Compound & Symmetry & Case & Theory & Remark & Result \\
\hline
zinc-blende SiGe & F-43m & Ga on Si's site next to a vacancy of Si, an ordered alloy, net spin 1 μB at charge -2 and 0 μB at charge -3 & DFT-r2SCAN & the same atoms are lower as another defect; the pair isn't bound at some charges; one charge would lose its carrier to a band; this method missed its lab check & E(2-/3-) - E_VBM 0.86 eV; E_CBM - E(2-/3-) -0.08 eV \\
initially bare anatase TiO2(101), after adsorbing 3.4 HCl per nm² & - & reaction HCl(g) → HCl(surface, split or whole), 1.16 nm² cell & RPBE//r2SCAN+rVV10 & not checked against measurements & mean energy of reaction for building up this coverage from zero -0.47 eV; mean reaction energy between 2.6 nm⁻² and this coverage -0.50 eV \\
Cu(111) with Co in a quarter of its top layer & - & - & r2SCAN+rVV10 & the added element's arrangement is assumed & work function Φ 4.96 eV \\
reaction Ni(tmeda)Cl2* → Ni(CH3N(CH2)CH2CH2N(CH3)CH3)Cl2* + H* on Al/Ni-terminated NiAl(110) & - & tmeda: tetramethylethylenediamine & optB88-vdW//rev-vdW-DF2 & the same calculation in rev-vdW-DF2 missed its lab check; the barrier may be too low, as DFT didn't follow the whole path & barrier height from the adsorbed reactant to the transition state 1.43 eV; ETS relative to the gas-phase reactant -0.33 eV \\
oxygen vacancy (V_O) in the vicinity of the Si4O5N2/Si(001) interface & - & 1.9 Å into the amorphous Si4O5N2 from interface 1, total charge 0, reaction: among the atoms of Si-Si + H2O, a step that breaks Si-Si and O-H and forms Si-H and Si-H & r2SCAN+rVV10 & one path at one site in one model; not checked against measurements & reaction energy ΔEr (EFS − EIS) 0.16 eV \\
a free-standing (100) film of 8 cation layers cut from tetragonal (P42/nmc) Hf0.5Zr0.5O2 & - & indexed on a 3.6 × 3.6 × 5.2 Å cell, Hf and Zr in alternate planes, with 5 H2O taken up on each face per 37 Å² cell & PBEsol on r2SCAN+rVV10 geometries & not checked against measurements; some molecules are loosely bound and turn easily; sensitive to the arrangement of H & abs. face-to-face vacuum-level offset 0.61 eV \\
freestanding HfO2 membrane with (100) faces and 8 cation layers, derived from the tetragonal P42/nmc polymorph & - & indexed on a 3.6 × 3.6 × 5.2 Å cell, with 1 × (3 O replaced by 2 N) on each face per 37 Å² cell & r2SCAN+rVV10 & not checked against measurements; it may have no barrier to the lower form; only metastable & vertical distance from cation layer 1 to cation layer 2, counted from the surface and averaged over the upper and lower faces 1.630 Å; vertical distance from cation layer 2 to cation layer 3, counted from the surface and averaged over the upper and lower faces 1.694 Å; vertical distance from cation layer 3 to cation layer 4, counted from the surface and averaged over the upper and lower faces 1.905 Å; vertical distance from cation layer 4 to cation layer 5, counted from the surface and averaged over the upper and lower faces 1.682 Å \\
polar orthorhombic (Pca21) HfO2 with Sc on 18.8% of the cation sites and compensating vacancies on 4.69% of the O sites & - & stress-free, one quasi-random Hf26Sc6O61 cell, uniform polarization reversal with the polar and spacer layers swapping roles & r2SCAN+rVV10 & not checked against measurements; the polar phase is strongly distorted; a more distorted form of the stress-free polar phase is lower & barrier height for polarization switching 47.9 meV per formula unit; energy difference between the reversed and initial states at fixed dopant positions 46.2 meV per formula unit; Ps along c (ΔP/2) 37.7 μC cm⁻² \\
the gas-phase reaction BH2N(C(CH3)(NCH(CH3)2))(CH(CH3)2) → BH2N(C(CH3)(NCHCH3))(CH(CH3)2) + CH3 & - & - & a collision-limit estimate on PBE0-D3(BJ) with Lindemann falloff & not checked against measurements & log10 of an upper bound on the rate constant in s⁻¹ at 300 °C, in 100 Pa of N2 -8.9 \\
gas-phase ion-pair formation e⁻ + InMe3(py) → InMe3⁻ + pyridine⁺ + e⁻ & - & py: pyridine & r2SCAN-D4//ωB97X-D3(BJ) & not checked against measurements & minimum energy thermochemically required for the reaction at 0 K 9.22 eV \\
SiO2(101) (α-cristobalite, single SiOH: 4.9 nm⁻²) & - & I atom (in H2HfI2N; bonded to Hf; one of 2 alike) of the adsorbed product of the step O-HfI3* + NH3 → O-HfI2(NH2)* + HI (earlier: HfI4 binds at O-H and loses I as HI), coverage 0.61 per nm² & HSE06 ΔSCF on r2SCAN+rVV10 geometries & its lab check passed, but had no case like this; the product may have lower forms & I 3d5/2 BE (vs. E_vac of the adsorbate-free surface, one-point calibration to experiment) 625.33 eV \\
hexagonal SiC & P63mc, #186 & substitutional Hf on the Si site at the (6,2) double Shockley stacking fault on the (0001) plane, 4H polytype, Zhdanov numbers counted towards the Si face, charge 0, relative to its cubic site in the bulk & r2SCAN (VASP) & not checked against measurements & relative defect energy ΔE at a cubic (k) site 0.9 Å from the fault mid-plane towards the anion-polar face 0.201 eV; relative energy of the site with local cubic stacking 1.6 Å from the fault midplane on the cation-face side 0.200 eV; relative defect energy ΔE at a cubic (k) site 3.5 Å from the fault mid-plane towards the anion-polar face 0.210 eV; relative energy of the site with local cubic stacking 4.1 Å from the fault midplane on the cation-face side 0.194 eV; relative energy of the site in a hexagonally stacked layer 13.5 Å from the fault centre towards the anion-terminated face 0.229 eV \\
Ru substituting for Al at the Σ5 (310)[001] symmetric tilt grain boundary in L1_2-Al3Sc & - & substituting for Al 0.4 Å from the boundary plane, one solute atom per 1.06 nm² & DFT-r2SCAN & not checked against measurements & E_seg relative to a substitutional site in bulk Al3Sc (negative if bound) -0.61 eV \\
splitting of Ni(C2H4)(CO)3⁺ in vacuum into neutral Ni(C2H4)(CO)2 and the CO cation & - & - & ωB97M-V//ωB97X-D3(BJ) & not checked against measurements; the double hybrid and the other functionals disagree & dissociation energy (T = 0 K) 7.59 eV \\
hydroxylated α-Al2O3(0001) termination with 15.3 μ-OH/nm² & - & surface O atom (bonded to H and 2 Al, and to Hf of the adsorbate; donating an H bond to O; level with the adsorbate-free surface's top heavy atom; one of 2 alike) beside the adsorbed product of the step O-H* + Hf(MeCp)2Me(OMe) → O-Hf(MeCp)2(OMe)* + CH4, coverage 0.73 per nm² & r2SCAN on r2SCAN+rVV10 geometries & the product may have lower forms & ground-state Bader charge of O -1.48 e; final-state Bader charge of O, including the core-hole charge -0.92 e; difference between the highest and lowest initial-state O 1s shifts of like atoms 0.18 eV \\
gas-phase dissociative electron attachment e⁻ + MoCpH(CO)2 → MoH(CO)2⁻ + Cp & - & - & r2SCAN-D4//ωB97X-D3(BJ) & not checked against measurements; a ground state's spin is unsure & minimum energy thermochemically required for the reaction at 0 K 2.47 eV \\